Calculated properties

Q: What does rev-vdW-DF2 give for an atomically thin sheet of monoclinic ordered GeS0.25Se0.25Te0.5 (No. 6) (1 layer thick) (remark: doubtful)?
A: The ionization energy is 4.71 eV.

Q: What does HSE06@PBE give for an atomically thin sheet of rhombohedral Bi2Te2S (No. 160) (1 layer thick) (remark: doubtful)?
A: The ionization energy is 5.62 eV.

Q: What does SCAN give for a rhombohedral ordered CdS0.6Se0.4(11-20) slab (No. 160) (film 8.4 angstroms in thickness)?
A: The ionization energy is 6.14 eV.

Task: estimate the PBE+D3 result for a barite-type KO4Cl(001) slab (film 3.7 angstroms in thickness).
Answer: ionization energy 7.22 eV

Task: estimate the r2SCAN result for the neutral W vacancy (VW) (next to 5 S and 1 Te) in a sheet of W3S5Te (periodic cell with 27 atoms) (remark: doubtful).
Answer: ionization energy 5.01 eV

Task: estimate the HSE06 result for an atomically thin sheet of rhombohedral GeTiO3 (No. 148) (2 layers thick) (remark: doubtful: the cells may differ in a second way, such as a distortion that only some of them made, so their differences needn't come from the stated change).
Answer: ionization energy 5.77 eV

Q: What does PBE+D3(BJ) give for an atomically thin sheet of rhombohedral BiSbTe3 (No. 160) (2 layers thick) (remark: doubtful)?
A: The ionization energy is 4.78 eV.

Q: What does rSCAN give for an atomically thin sheet of orthorhombic ordered Sn0.5Ge0.5Se (No. 26) (3 layers thick) (remark: doubtful)?
A: The ionization energy is 5.14 eV.

Task: estimate the HSE06@PBE result for a m-Li2ZrO3(010) slab (film 13.6 angstroms in thickness).
Answer: ionization energy 6.64 eV

Task: estimate the PBE result for a rhombohedral NaBiSSe(11-20) slab (No. 160) (film 4.1 angstroms in thickness).
Answer: ionization energy 4.91 eV

Task: estimate the PBEsol result for a cubic TiCoBi(110) slab (No. 216) (film 6.3 angstroms in thickness).
Answer: ionization energy 4.18 eV

Task: estimate the r2SCAN result for an atomically thin sheet of Ge4H.
Answer: ionization energy 4.51 eV

Task: estimate the HSE06@PBE result for a monoclinic SnGe2SeTe2(010) slab (No. 8) (film 8.5 angstroms in thickness).
Answer: ionization energy 4.95 eV

Task: estimate the PBE result for a slab cut parallel to the (0001) plane of Lu2O3 (thickness of about 12 Å, with substitution of the outermost O by Se) (remark: doubtful).
Answer: ionization energy 5.90 eV

Q: What does r2SCAN+rVV10 give for the (11-20) surface of Al2CO (P-6m2) (3.5 Å film)?
A: The ionization energy is 5.70 eV.

Q: What does HSE06@PBE give for a chalcopyrite AgInS2(110) slab (No. 122) (film 8.2 angstroms in thickness)?
A: The ionization energy is 6.59 eV.

Task: estimate the r2SCAN result for an orthorhombic MgZn2O3(010) slab (No. 44) (film 19.6 angstroms in thickness).
Answer: ionization energy 6.27 eV

Task: estimate the PW91 result for the (11-20) surface of In2PSb (P3m1) (4.4 Å film).
Answer: ionization energy 5.15 eV

Q: What does RPBE give for the (10-10) surface of MgS (P63mc) (10.4 Å film)?
A: The ionization energy is 5.84 eV.

Measurements on RbI (Fm-3m) find an ionisation energy of 7.3 eV (photoemission threshold).
Q: What does HSE06 give for a CsCl-type RbI(110) slab (No. 221) (film 9.2 angstroms in thickness)?
A: The ionization energy is 5.58 eV.

Q: What does HSE06@PBE give for a sheet of Bi4Sb4Se7STe4?
A: The ionization energy is 5.84 eV.

Q: What does LDA give for an orthorhombic HfO2(001) slab (No. 61) (film 10.2 angstroms in thickness)?
A: The ionization energy is 7.60 eV.

In experiments on GaP (F-43m), the ionisation energy is 6.01 eV.
Task: estimate the PBE0@PBE result for the (11-20) surface of GaP (R-3m) (5.8 Å film).
Answer: ionization energy 5.68 eV

Q: What does PBEsol give for the (100) surface of La4N2Se3 (Pnnm) (7.2 Å film)?
A: The ionization energy is 4.99 eV.